Simulation summary

SiO2, primary knock-on oxygen atom, α-quartz lattice, CN = 2 (Si), N_atoms = 180, T = 0 K, angle of recoil to [11-20] ≈ 3°, to an outward bond vector = 22°, impact parameter b = 0.3 Å for O at 4.9 Å along the recoil direction, E_PKA = 39.1 eV, single run | r2SCAN molecular dynamics | PKA displacement at t = 27.45 fs: 2.84 Å | PKA displacement at t = 41.8 fs: 3.83 Å | PKA displacement at t = 63.34 fs: 4.38 Å | PKA displacement at t = 93.04 fs: 4.31 Å | PKA displacement at t = 138.47 fs: 4.39 Å | PKA displacement at t = 207.78 fs: 4.88 Å
HfO2, primary knock-on oxygen atom, monoclinic baddeleyite structure, axes a < b < c, β = 99°, bonded to 4 Hf, 192-atom cell at 0 K, kicked along [0.17 -1 0.28], 30° from pointing at a bonded neighbour, on a line that passes 1.1 Å from the Hf atom 1.9 Å ahead, one trajectory after a recoil of 35.7 eV | r2SCAN molecular dynamics | PKA displacement at t = 315.08 fs: 0.23 Å | PKA displacement at t = 468.82 fs: 0.71 Å
SiC in P63mc, recoiling C atom, 4H polytype, on one of the polytype's inequivalent sites, bonded to 4 Si, 192-atom cell at 0 K, kicked along [0.59 -1 0.41 -0.04], 34° from pointing at a bonded neighbour, on a line that passes 0.4 Å from the C atom 3.0 Å ahead, one trajectory after a recoil of 29.7 eV | r2SCAN molecular dynamics | PKA displacement at t = 2.58 fs: 0.55 Å | PKA displacement at t = 3.63 fs: 0.75 Å | PKA displacement at t = 4.73 fs: 0.94 Å | PKA displacement at t = 7.24 fs: 1.31 Å | PKA displacement at t = 10.75 fs: 1.80 Å | PKA displacement at t = 16.13 fs: 2.45 Å
GaAs in F-43m, recoiling As atom, bonded to 4 Ga, 144-atom cell at 0 K, kicked about 3° off [111], 68° from pointing at a bonded neighbour, on a line that passes 2.1 Å from the Ga atom 4.2 Å ahead, one trajectory after a recoil of 11.9 eV | r2SCAN molecular dynamics | PKA displacement at t = 7.1 fs: 0.39 Å | PKA displacement at t = 9.18 fs: 0.50 Å | PKA displacement at t = 13.44 fs: 0.72 Å | PKA displacement at t = 17.84 fs: 0.95 Å | PKA displacement at t = 27.03 fs: 1.39 Å | PKA displacement at t = 39.6 fs: 1.95 Å